Computed values

Q: What does HSEsol give for a hafnium-for-germanium substitution (HfGe) in alpha-quartz germanium oxide (P3121) (lowest formation energy configuration for each q) (remark: the supercell may bias an open shell's anisotropy; not checked against measurements)?
A: The dE_f/dε_∥ ((001) biaxial strain, tension positive, charge state +1, EF = E_VBM) is -36 meV/%, the rate of change of the formation energy with uniaxial-stress tensile strain along [100], q = +1, Fermi energy at the valence band edge, lowest value over orientations is -33 meV/% and the maximum strain derivative of the defect formation energy over orientations, uniaxial tension along [100], charge state +1, Fermi level at the VBM is 22 meV/%.

Q: What does r2SCAN+rVV10 give for ZrO2 + 6.25 at.% Lu (cation basis), orthorhombic Pbca, antipolar, with 1.56% of O sites empty to balance the dopant charge (cell and ions relaxed to zero stress, single Zr30Lu2O63 SQS cell)?
A: The cell volume normalized per cation site is 33.90 Å3.

Task: estimate the GGA-PBEsol result for vacancy-compensated Nd-doped ZrO2 (monoclinic, P21/c) with 6.25% Nd on cation sites and 1.56% vacancies on O sites (in-plane cell vectors of the polar phase's (111) plane scaled by 0% biaxial strain, own orientation of lowest energy, one special quasi-random Zr30Nd2O63 cell) (remark: not checked against measurements; 4f levels left out).
Answer: calculated band gap (counting any defect levels) 3.35 eV

Task: estimate the HISS + transition-state theory with a kT/h prefactor result for threefold-coordinated Si atom bonded to two Si and one O, close to the interface of HfO2/SiO2 on Si(001) (0.6 Å into the Si from interface 1, the upper (001) face of Si against SiO2, total charge 0, reaction: Si• + H2S → Si-SH + H) (remark: one path at one site in one model; the released atom ends up bonded, not free; more than one step, with one saddle converged; not checked against measurements).
Answer: log10 of the ZPE-corrected forward rate constant in s⁻¹ at 125 °C 7.9, log10 of the ZPE-corrected forward rate constant in s⁻¹ at 400 °C 10.2, log10 of the reverse-reaction rate per second with zero-point vibrational energy correction, 125 °C -5.1 and log10 of the reverse-reaction rate per second with zero-point vibrational energy correction, 400 °C 2.5

Q: What does rev-vdW-DF2 give for the band of the symmetric B-H stretch of BH2 bonded to two Ge (one mode per cell) at the reacting site after the step BH3(g) → BH2* + H* (at the two atoms of one dimer (bare Ge and bare Ge)) on clean Si(001)-(2×1) surface (lateral cell size 2.4 nm²) (remark: the product may have lower forms)?
A: The mean bond distance of the stretching bonds is 1.206 angstrom.

Task: estimate the rev-vdW-DF2 result for out-diffusion of oxygen at the (111) face of iridium (weakest-bound O_ads of 6 per cell (10.3 atoms nm⁻²), starting 2.15–4.3 Å below the surface and ending in the first 2.15 Å below it, both at minimum-energy sites, coadsorbates staying on the surface) (remark: not checked against measurements).
Answer: effective barrier for the overall process, ZPE not included 1.97 eV, ΔZPE‡ -0.05 eV and frequency factor at 300 °C 1.1e+13 s⁻¹

Q: What does HSE06 on r2SCAN geometries give for a Ga atom (bonded to 4 O at 1.82 to 1.92 Å) in amorphous multicomponent oxide with In, Ga and Zn cations in a mole ratio of 1:3:2 (sample 2, generated by quenching, no defect introduced) (remark: such values missed their lab check; a learned potential made the glass)?
A: The gallium-71 quadrupolar coupling C_Q is -10.9 MHz.

Q: What does RPBE//r2SCAN+rVV10 give for the reaction Hf* + 4 F* + Hdmae(g) → Hf vacancy + HfF3(dmae)(g) + HF(g) (dmae = 2-dimethylaminoethoxide) at a top Hf atom (originally bonded to already come out onto the surface, 6.3 Å from its site, and has 6 F) on fluorinated monoclinic HfO2(-111), with 18.3 F per nm² (in a rebuilt form of the surface, 1.31 nm² cell) (remark: r2SCAN+rVV10 missed its lab check on which materials etch; the surface has many rebuilt forms, and lower ones may exist; the surface is metastable, as it has a lower form)?
A: The net reaction energy per atom removed is 1.18 eV.

Task: estimate the RPBE on rescaled r2SCAN geometries result for a freestanding [110]-oriented nanowire, 1 nm in diameter, of CoSi (cobalt monosilicide) (P213) (46 atoms per unit cell, composition Co23Si23, T = 300 K, transport along the wire axis) (remark: not checked against measurements; a lower magnetic state may have been missed).
Answer: G_ball 2.21 G₀, ballistic electrical conductance divided by cross-section area 0.212 ×10¹⁵ S/m², ballistic conductance per area normalized to the bulk value 2.81, conductivity relative to bulk at the same constant relaxation time 1.66 and majority-spin fraction of the ballistic conductance 58 %

Task: estimate the B2GP-PLYP-D3(BJ)//ωB97X-D3(BJ) result for AsFBr2 → AsFBr + Br (gas phase) (remark: not checked against measurements).
Answer: dissociation energy at 0 K 2.67 eV

Task: estimate the B2GP-PLYP-D3(BJ)//ωB97X-D3(BJ) result for the gas-phase dissociative ionization e⁻ + AlH2Me → AlHMe + H⁺ + 2 e⁻ (remark: not checked against measurements).
Answer: thermodynamic energy threshold E_thr at 0 K 17.10 eV

Task: estimate the ωB97M-V//r2SCAN+rVV10 result for the ligand transfer F* + BCl3 → Cl* + BFCl2, which hands Cl to a top Ga atom (originally bonded to 5 F) on fivefold site of GaF3(01-12) (lateral cell area of 2.01 nm²) (remark: not checked against measurements; the ligand ends on another atom).
Answer: ΔE (separated reactants → separated products) -0.87 eV and E_des(product) 0.20 eV

Task: estimate the r²SCAN result for Si3N4 (trisilicon tetranitride) (P63/m) (β-Si3N4 prototype, sheared along [2-1-10] on (01-10), all other stresses zero).
Answer: strain perpendicular to the slip plane at a shear strain of 19.2% 0.1 % and strain perpendicular to the slip plane at a shear strain of 20.1% -0.1 %

Task: estimate the rev-vdW-DF2//r2SCAN+rVV10 result for HfCl4 adsorbed on AlN(0001), with NH2 on three in four of the top Al atoms and NH3 on the rest (1.00 nm² cell) (remark: not checked against measurements; the polar slab has an unscreened field).
Answer: non-dissociative adsorption energy (negative if bound) -1.34 eV

Q: What does rev-vdW-DF2 give for an osmium film strained to the in-plane lattice constant of bare cubic TaN(100) (remark: the same calculation in r2SCAN+rVV10 missed its lab check on wetting; depends on the slab's thickness, as the crystal is unstable; includes a change of the substrate itself; a soft, vacancy-free slab, unlike the real crystal; the slab's layers can slide, which moves energies by 0.2 eV)?
A: The ΔE per atom for adding monolayer 1 from unstrained bulk metal (< 0 for wetting) is 1.75 eV, the excess surface energy of the monolayer-covered substrate over the bare substrate, bulk-metal reference is 2.91 J m⁻² and the average energy per atom to desorb the whole first monolayer as free atoms is 6.97 eV.

Task: estimate the transition-state theory on rev-vdW-DF2//r2SCAN+rVV10 result for bis(2,4-dimethylpentadienyl)ruthenium adsorbed on hydroxylated (-111) surface of monoclinic ZrO2, with 4.5 bridging OH groups per nm² (lateral cell area 1.33 nm², under 10 Pa of gas) (remark: not checked against measurements).
Answer: log10 θeq of the intact molecule at 250 °C, neglecting reactions -6.2